Simulation summary

Formula & Symmetry & Case & Functional & Remark & Result \\
\hline
Ti8Si & I4/mmm & (100) surface, 4.3 Å film & WC & - & electronic DOS in a window of about ±0.2 eV centered on the Fermi energy 1.492 states/eV per atom \\
Al3Ir2La & #63 & neutral point defect Al_Ir, 24-atom supercell, referenced to the pure elements & DFT (r2SCAN) & - & defect formation energy 1.6 eV \\
Ga2In3P5 & #44 & - & r²SCAN+D3(BJ)-ATM & - & E_f -0.4 eV/atom \\
Ti3ZrS4Se4 & #8 & - & r²SCAN+D3(BJ) & - & E_f -1.5 eV/atom \\
Hf3TiZn & Cmcm & - & BEEF-vdW & doubtful: it includes the strain energy of another functional's geometry & enthalpy of mixing ΔH_mix from the I4/mmm end members Ti4Zn and Hf4Zn 24.76 meV/atom \\
W4Cr9 & R-3m & - & r²SCAN+rVV10 & - & mean atomic volume 13 Å3/atom \\
majindeite (Mo3Mg2O8) & - & - & r²SCAN+D3(BJ)-ATM & doubtful: this method may have relaxed the cell to another structure than the given one & computed widest gap in the density of states around EF 1.052 eV; computed E_LUMO − E_HOMO 1.052 eV \\
MoW2Ta & #44 & neutral point defect W_Mo, 36-atom supercell, referenced to the pure elements & PET-OMAD-S (machine-learned potential) & - & defect formation energy 0.0 eV \\